RPBE//rev-vdW-DF2 run on reaction SiCH3* → CH3* + Si* on Si-terminated TiSi(210) (axes b < c < a) (remark: not checked against measurements) finished: reaction energy with each species adsorbed separately = 0.36 eV
RPBE//rev-vdW-DF2 run on step RuO(OH)* + H* → RuO* + H2O* on the Ru/Si-terminated (110) facet of RuSi in the CsCl structure (remark: the saddle is only one stage's, and another may be higher; the barrier may be too low, as DFT didn't follow the whole path; DFT didn't follow the whole path) finished: activation barrier with respect to the separately adsorbed reactants = 1.18 eV
LAK on r²SCAN geometries run on low-density a-InGaZnO4 (ρ = 5.24 g/cm³), O atom (bonded to 1 In, 2 Ga and 1 Zn; 2.98 Å from the defect) at an O vacancy (charge 0; the missing O was bonded to 1 In, 1 Ga and 1 Zn; nearest metals Ga at 1.5 Å, In at 1.9 Å, Zn at 3.0 Å, Zn at 3.4 Å and Zn at 3.7 Å) (remark: such values missed their lab check; a learned potential made the glass) finished: C_Q(¹⁷O) = 3.24 MHz
scalar-relativistic LDA run on an isolated pair of neutral P and Ir atoms, lowest electronic state found, relative to the separate atoms (remark: not checked against measurements) finished: E_int at R = 0.6 Å = 889.0 eV, E_int at R = 0.7 Å = 523.3 eV, E_int at R = 0.8 Å = 317.3 eV
rev-vdW-DF2 run on Cu_4 on unpassivated Ge(100) p(2×2) (buckled-dimer reconstruction), lowest total energy among the structures sampled, no cluster-surface reaction (remark: the same calculation in r2SCAN+rVV10 missed its lab check; an atom lies within the surface; may include a change of the surface itself; includes the cost of raising sunken adatoms to the surface; a cluster reacted with the surface in this method) finished: binding energy per atom relative to isolated adatoms (positive = bound) = 0.35 eV, energy cost of splitting off one atom as an isolated adatom = 0.16 eV
transition-state theory on rev-vdW-DF2//r²SCAN+rVV10 run on clean Mo(110), reaction tBuCOOH → C5H9O* + O* + H* (in which further bonds part too; tBuCOOH = pivalic acid), 1.12 nm² slab cell, gas phase at 10 Pa (remark: this method missed its lab check on sticking probabilities; other bonds change too) finished: log10 of the net rate per site in s⁻¹ at 150 °C, ignoring competing reactions = 4.4, log10 of the net rate per site in s⁻¹ at 250 °C, ignoring competing reactions = 4.4, log10 of the net rate per site in s⁻¹ at 350 °C, ignoring competing reactions = 4.3, log10 of the net rate per site in s⁻¹ at 450 °C, ignoring competing reactions = 4.3
harmonic transition-state theory on optB88-vdW//rev-vdW-DF2 run on elementary step cyclo[C(CHCH3)CHCHCHCH]_ads → cyclo[C(CHCH2)CHCHCHCH]_ads + H_ads at the Al-terminated RuAl(100) surface (remark: the same calculation in rev-vdW-DF2 missed its lab check on barriers) finished: base-10 logarithm of the forward reaction rate constant in s⁻¹ at 200 °C = 1.0, base-10 logarithm of the forward reaction rate constant in s⁻¹ at 300 °C = 3.2, base-10 logarithm of the forward reaction rate constant in s⁻¹ at 400 °C = 4.7, log10 of the reverse reaction rate per site in s⁻¹ at unit coverages and 300 °C = 6.0, log10 of the reactive sticking coefficient at 300 °C = 0.0
r²SCAN+rVV10 run on Zn-doped polar orthorhombic Hf0.5Zr0.5O2 (Pca2₁) with Zn on 3.12% of cation sites and charge-compensating vacancies on 1.56% of O sites, cell and ions relaxed to zero stress, single Zr16Hf15ZnO63 SQS cell finished: density ρ = 8.065 g/cc, effective polar-mode frequency = 305 1/cm
HSE06-D3(BJ)//r²SCAN+rVV10 run on mono-F-terminated Si(100)-(2×1) (one F bonded to each dimer atom), etch step (*Ge)2(*GeF)SiF + F(g) → (*Ge)2SiF2 + *GeF• (F• breaking the Si-Ge dimer bond, from the Si side; Ge in place of three of the site's Si neighbours), 1.18 nm² surface cell (remark: not checked against measurements) finished: reaction energy ΔEr from the isolated reactants to the product = -4.14 eV
DLPNO-CCSD(T)/CBS//B3LYP-D4 plus ωB97M-V/SMD solvation run on reaction in which H2O2 oxidizes the Si-Si bond of the silicon model cluster Si(OH)3-SiH3 in water, 3 additional explicit water molecules, 1 M etchant, stepwise oxidation (remark: this method missed its lab check; the change with temperature is unreliable) finished: log10 of the Eyring rate constant per bond (s⁻¹) at 80 °C and 1 M etchant = -3.7
r²SCAN+rVV10 run on perovskite-phase SrTiO3 with 1 lanthanum and 1 lithium co-substituted for strontium in every 8 formula units, lowest arrangement found, stress-free, space group Amm2 (remark: not checked against measurements) finished: effective co-ordination number of lithium = 5, greatest distance of any Li atom from its ideal site = 0.95 Å, mean La–X distance (X = bonded atom) = 2.641 Å, minimum bond length around La = 2.556 Å, effective co-ordination number of lanthanum = 10.5, greatest distance of any La atom from its ideal site = 0.15 Å
scalar-relativistic r²SCAN run on an isolated pair of neutral Ca and I atoms, lowest electronic state found, spin-unrestricted finished: number of excess majority-spin electrons at a distance of 0.6 Å = 1, number of excess majority-spin electrons at a distance of 0.7 Å = 1, number of excess majority-spin electrons at a distance of 0.8 Å = 1, number of excess majority-spin electrons at a distance of 0.9 Å = 1, number of excess majority-spin electrons at a distance of 1 Å = 1, number of excess majority-spin electrons at a distance of 1.1 Å = 3
ωB97X-D3(BJ) run on reactant complex of the gas-phase reaction Ru(C2H5)Cp(CO)2 + SiF(OSiH3)3 → RuCpF(CO)2 + Si(OSiH3)3(CH2CH3), singlet; second reactant: a molecular model of a fluoride; surface modeled: silica finished: Si–C distance (bond formed in the reaction) = 4.13 Å, Si–C Mayer BO (bond made in the reaction) = 0.00
r²SCAN+rVV10//PBE0-D3(BJ) run on the gas-phase reaction Al(iPr-amd)I2 → Al(iPr-amd)I + I, iPr-amd: N,N'-diisopropylacetamidinate (remark: not checked against measurements) finished: ΔH_298K of reaction = 352.1 kJ/mol
rev-vdW-DF2 run on Cl transfer to the surface (MoCl5* → MoCl4* + Cl*) on the Si-terminated (112) slab of tetragonal MoSi2 with a preadsorbed Mo layer of 19.4 atoms nm⁻², surface cell area 1.24 nm² (remark: this method missed its lab check on clean surfaces' barriers; the saddle has no imaginary mode on a rigid slab; further bonds break past the saddle) finished: transition-state energy referenced to the vapor-phase reactant = -8.06 eV
transition-state theory on PBE0-D3(BJ) run on gas-phase reaction Zr(NMe2)3(NEt2) → ZrH(NMe2)3 + EtN=CHMe (remark: not checked against measurements; the saddle lies below the separated products) finished: log10 of the high-pressure-limit rate constant in s⁻¹ at 200 °C = -5.2, log10 of the high-pressure-limit rate constant in s⁻¹ at 300 °C = -2.0, log10 of the high-pressure-limit rate constant in s⁻¹ at 400 °C = 0.3
r²SCAN+rVV10 run on amorphous Ta2O5, reaction Ta-O + H2O → Ta-OH + H-O of one molecule with one Ta-O bond, at one 1.92 Å bond picked for a low product, with the attacked Ta bonded to 6 O, and the leaving O to 2 Ta at an angle of 143° to the bond (remark: not checked against measurements; a learned potential made the glass; other bonds change too; the search is unsure in glasses with a metal) finished: energy of the pre-reaction complex relative to the gas-phase molecule and the bare glass = -0.95 eV
optB88-vdW//rev-vdW-DF2 run on reaction Ti(CH3C(CH2)CH3)CpCl2* → TiCpCl2* + CH3C(CH2)CH3* on Al-terminated Al3Ti(110) (remark: the same calculation in rev-vdW-DF2 missed its lab check; the barrier may be far too high, as the path may not begin at the reactant's lowest pose) finished: transition-state energy relative to the adsorbed reactant = 0.37 eV
r2SCAN run on N-terminated rock-salt TaN(111) barrier layer of 7 atomic planes between fcc Al(111) leads, bottom layer first, near-coincidence cell with 16, 13 and 16 surface unit cells, strain no more than 0.5%, twist angles between neighbouring crystals' close-packed directions θ1 = 14°, θ2 = 14°, parallel lead orientations (no twin) (remark: an idealized interface) finished: interplanar separation across the TaN/upper Al interface = 1.85 Å, nearest-neighbor N-Al distance (shortest) across the upper TaN/Al interface = 1.86 Å, nearest-neighbor Ta-Al distance (shortest) across the upper TaN/Al interface = 3.26 Å
r²SCAN+rVV10//rev-vdW-DF2 run on reaction Ru(C2H5)(Cp)* → Ru(Cp)* + C2H5* on Ru(10-11) (remark: the same calculation in rev-vdW-DF2 missed its lab check; the barrier may be far too high, as the path may not begin at the reactant's lowest pose) finished: transition-state energy relative to the adsorbed reactant = 0.86 eV
r2SCAN run on Ga segregated at the Σ5 (310)[001] symmetric tilt grain boundary in fcc Cu, Cu substitutional site, 2.7 Å off the boundary plane, 1 solute/0.81 nm² (remark: this method missed its lab check) finished: impurity segregation energy with respect to the substitutional position in bulk Cu (negative = attractive) = -0.05 eV
rev-vdW-DF2 run on C2H5* on Al-terminated γ-TiAl(110), surface cell area 1.37 nm² (remark: the surface itself rearranges) finished: work function for an areal density of 6.6 adsorbates per nm² = 4.17 eV, mean net charge per adsorbate from Bader analysis, coverage 6.6 per nm² = -0.75 e
r2SCAN run on TiN (Fm-3m), 1/2[110](001) slip (remark: not checked against measurements) finished: unstable stacking energy, atoms relaxed only perpendicular to the fault plane = 2549 mJ/m², fractional slip displacement at the energy maximum, relaxed only along the plane normal = 0.5, maximum restoring stress, relaxation along the plane normal only = 34.77 GPa
transition-state theory on HSE06-D3(BJ)//r²SCAN+rVV10 run on amorphous Al2O3 surface with an OH density of 7.2 nm⁻², reaction O-[C4H12NSi]* + MoO2Cl2 → O-MoOCl2(O[C4H12NSi])* at a full inhibitor layer of bis(dimethylamino)dimethylsilane (bound by SiMe2(NMe2)2 + H* → SiC4H12N* + C2H7N; 1.8 per nm²), less one molecule per cell,, 1.11 nm² slab cell, gas phase at 10 Pa (remark: not checked against measurements; an unconfirmed saddle; one patch of a glass that a learned potential made; other bonds change too; the product can fall back, so it assumes a further step that takes 1 s; the slab has a lower form; with estimated vibrations) finished: log10 of the net rate per site in s⁻¹ at 250 °C, ignoring competing reactions = -4.1, log10 of the net rate per site in s⁻¹ at 400 °C, ignoring competing reactions = -5.4, log10 of the net rate per site in s⁻¹ at 550 °C, ignoring competing reactions = -6.9
RPBE-D3//r²SCAN+rVV10 run on HfCl4 adsorbed on hydroxylated m-HfO2(-111), 2.3 terminal + 2.3 bridging OH nm⁻², coverage 0.76 per nm², reacted: split into HfCl3 (on Hf and O) and Cl (on Hf), 1 Hf-Cl bond opened (remark: not checked against measurements; other products may be lower) finished: adsorption energy of the reacted state relative to the gas-phase molecule (negative if exothermic) = -2.23 eV
HSE06 run on complex of one oxygen vacancy and 2 fluorine atoms near the a-HfO2/a-InGaZn4O7 interface, 0.6 angstroms inside the InGaZn4O7 (amorphous) from interface 1 (remark: one site in one model; not checked against measurements) finished: E_bind(2 F) referenced to free atoms, positive for binding, q = 0 for both initial and final states = 10.05 eV
transition-state theory on r²SCAN+rVV10 run on amorphous carbon-doped silicon oxide (SiCOH) with a methyl/Si molar ratio of two thirds (represented by Si27C18O45H54), reaction Si-O + HF → Si-F + H-O of one molecule with one Si-O bond, for one representative 1.63 Å Si–O bond, attacked Si coordinated by 3 O and 1 C, leaving O by 2 Si, Si–O–Si angle 148° (remark: not checked against measurements; the glass is a bond-switching model; the highest of 2 saddles; no tunnelling or back reaction) finished: log10 prefactor (s⁻¹, incl. ZPE term, 25 °C) = 13.4, log10(k/s⁻¹) at 400 °C, with the molecule already next to the bond = 8.0, log10 of the reaction rate per bond in s⁻¹ at 400 °C, in equilibrium with the gas at 1 bar = -1.4, log10 prefactor (s⁻¹, incl. ZPE term, 400 °C) = 12.9, log10(k/s⁻¹) at 900 °C, with the molecule already next to the bond = 9.9, log10 of the reaction rate per bond in s⁻¹ at 900 °C, in equilibrium with the gas at 1 bar = 1.5
r²SCAN + one-dimensional multiphonon theory with HSE06 coupling run on β-Si3N4 (P63/m), As on N's site, on the N site with 3 Si neighbours at a mean 1.74 Å, net spin 1 μB at charge -1 and 0 μB at charge -2, in a metastable form at charge -1 (remark: one charge is never the lowest (negative U); depends on where the coupling is taken; such values missed their lab check badly, and real capture can be far faster) finished: electron-capture cross section of the -1 charge state at 300 K, direct multiphonon process = 5.1e-19 cm²
a collision-limit estimate on r²SCAN-D4//PBE0-D3(BJ) run on gas-phase reaction GaCl2(NSi2H6) → GaCl2 + NSi2H6, NSi2H6: disilylamido (remark: not checked against measurements) finished: log10 of the upper-bound first-order rate constant (s⁻¹) in the high-pressure limit at 200 °C = -19.3, log10 of the upper-bound first-order rate constant (s⁻¹) in the high-pressure limit at 300 °C = -12.5, log10 of the upper-bound first-order rate constant (s⁻¹) in the high-pressure limit at 400 °C = -7.8
HISS run on interstitial oxygen in amorphous indium gallium zinc oxide (In:Ga:Zn = 2:1:1), at a site where it rests at charge 0 as a peroxide ion, with O bonded to Ga at 1.87 Å, In at 2.22 Å, and O bonded to Zn at 2.12 Å, In at 2.13 Å, In at 2.50 Å (remark: a learned potential made the glass; not checked against measurements, and a related check on crystals missed; one site in one model; includes a lasting rearrangement of the glass) finished: transition level (0/-2) below Ec = 1.47 eV, transition level (0/-2) above Ev = 1.90 eV
RPBE//rev-vdW-DF2 run on reaction CH3CH(CH3)NCHCNC(CH3)CH3* + O* → CH3CH(CH3)NCHCNC(CH2)CH3* + OH* on the Ni(111) surface finished: activation barrier with respect to the separately adsorbed reactants = 1.06 eV
rev-vdW-DF2 run on CH3NHCH2 adsorbed at the Ni-terminated (100) face of δ-Ni2Si, with axes b < a < c finished: total net Bader charge summed over the adsorbate atoms = -0.14 e, Δφ on adsorption at 1.05 nm² per adsorbate = -0.73 eV, highest harmonic vibrational frequency of the adsorbate = 3335 1/cm